{"formula": "stannite-type Cu2HgSnTe4", "case": "Mn_{Cu} defect, 1/8 substitution", "xc": "AM05", "remark": "doubtful: it includes the strain energy of another functional's geometry", "substitution energy E_sub [eV]": 0.5}
{"formula": "SnCuCr4Se8", "sg": "No. 119", "case": "Cl_{Se} defect (next to 3 Cr and 1 Cu), 1/16 substitution", "xc": "DFT (PBEsol)", "DOS near EF (about ±0.4 eV) [states/eV per atom]": 0.267, "spin polarization around the Fermi energy [%]": 44.67, "net spin magnetic moment per cell [μB]": 23.58, "maximum spin magnetic moment on a single atom [μB]": 2.955}